First-principles data

| Compound | Symmetry | Theory | Result |
|---|---|---|---|
| tetragonal Sc2WNi9 | P4/mmm | r2SCAN | average QTAIM charge of Sc 1.51 e; average QTAIM charge of W 0.81 e; average QTAIM charge of Ni -0.42 e |
| monoclinic C17H19NO2S | Cc | r2SCAN+rVV10 | average QTAIM charge of C 0.09 e; average QTAIM charge of H 0.10 e; average QTAIM charge of O -1.28 e; average QTAIM charge of N -1.15 e; average QTAIM charge of S 0.20 e |
| Mg2Ni4Ga3 | Cmce | r2SCAN | average QTAIM charge of Mg 1.60 e; average QTAIM charge of Ni -0.74 e; average QTAIM charge of Ga -0.09 e |
| orthorhombic Ca6Pt2Au | Immm | r2SCAN | average QTAIM charge of Ca 1.27 e; average QTAIM charge of Pt -2.63 e; average QTAIM charge of Au -2.37 e |
| cubic Co7Ga | Fm-3m | r2SCAN | average QTAIM charge of Co -0.04 e; average QTAIM charge of Ga 0.25 e |
| monoclinic AgNiTe4 | P2/m | r2SCAN+rVV10 | average QTAIM charge of Ag 0.11 e; average QTAIM charge of Ni 0.10 e; average QTAIM charge of Te -0.05 e |
| K2Ca(SO4)2 | R-3m | r2SCAN | average QTAIM charge of K 0.88 e; average QTAIM charge of Ca 1.71 e; average QTAIM charge of S 4.08 e; average QTAIM charge of O -1.45 e |
| rhombohedral EuGa2Sb2O7 | R32 | r2SCAN | average QTAIM charge of Eu 1.75 e; average QTAIM charge of Ga 1.93 e; average QTAIM charge of Sb 1.84 e; average QTAIM charge of O -1.33 e |
| monoclinic Au3AlSn | C2/m | r2SCAN | average QTAIM charge of Au -0.93 e; average QTAIM charge of Al 1.99 e; average QTAIM charge of Sn 0.79 e |
| tetragonal SmPd2Ge2 | I4/mmm | r2SCAN | average QTAIM charge of Sm 1.65 e; average QTAIM charge of Pd -0.61 e; average QTAIM charge of Ge -0.22 e |
| La5PtTe4 | I4/mmm | r2SCAN+rVV10 | average QTAIM charge of La 1.52 e; average QTAIM charge of Pt -1.94 e; average QTAIM charge of Te -1.41 e |
| Mo(SO4)2 | P-1 | r2SCAN+U+rVV10 | average QTAIM charge of Mo 2.43 e; average QTAIM charge of S 4.02 e; average QTAIM charge of O -1.31 e |
| orthorhombic Hf3Ni4P4 | Immm | r2SCAN | average QTAIM charge of Hf 1.73 e; average QTAIM charge of Ni -0.08 e; average QTAIM charge of P -1.21 e |
| Sc2MgHf2 | R-3m | r2SCAN | average QTAIM charge of Sc 0.80 e; average QTAIM charge of Mg -0.55 e; average QTAIM charge of Hf -0.52 e |
| rhombohedral MnIn2SnI6 | R3 | r2SCAN+U+rVV10 | average QTAIM charge of Mn 1.21 e; average QTAIM charge of In 0.67 e; average QTAIM charge of Sn 1.00 e; average QTAIM charge of I -0.59 e |
| La9InGe3S21 | R3 | r2SCAN | average QTAIM charge of La 1.96 e; average QTAIM charge of In 1.37 e; average QTAIM charge of Ge 1.44 e; average QTAIM charge of S -1.11 e |
| Gd2ZnO4 | C2/m | r2SCAN | average QTAIM charge of Gd 2.13 e; average QTAIM charge of Zn 1.21 e; average QTAIM charge of O -1.37 e |
| tetragonal Ru2ZrGa | P4/mmm | r2SCAN | average QTAIM charge of Ru -0.97 e; average QTAIM charge of Zr 1.58 e; average QTAIM charge of Ga 0.36 e |
| monoclinic Bi(TeO3)F | P2_1/m | r2SCAN | average QTAIM charge of Bi 2.14 e; average QTAIM charge of Te 2.34 e; average QTAIM charge of O -1.24 e; average QTAIM charge of F -0.78 e |
| monoclinic SrCa2MgBr8 | P2/m | r2SCAN+rVV10 | average QTAIM charge of Sr 1.60 e; average QTAIM charge of Ca 1.57 e; average QTAIM charge of Mg 1.72 e; average QTAIM charge of Br -0.81 e |
| K2CdCl3F | Immm | r2SCAN+rVV10 | average QTAIM charge of K 0.87 e; average QTAIM charge of Cd 1.32 e; average QTAIM charge of Cl -0.76 e; average QTAIM charge of F -0.80 e |
| Na4SeS | P4/mmm | r2SCAN | average QTAIM charge of Na 0.83 e; average QTAIM charge of Se -1.65 e; average QTAIM charge of S -1.67 e |
| cubic Ba2InPaO6 | Fm-3m | r2SCAN | average QTAIM charge of Ba 1.60 e; average QTAIM charge of In 1.96 e; average QTAIM charge of Pa 2.88 e; average QTAIM charge of O -1.34 e |
| tetragonal Mg4RhPd | P4/mmm | r2SCAN | average QTAIM charge of Mg 1.44 e; average QTAIM charge of Rh -3.03 e; average QTAIM charge of Pd -2.74 e |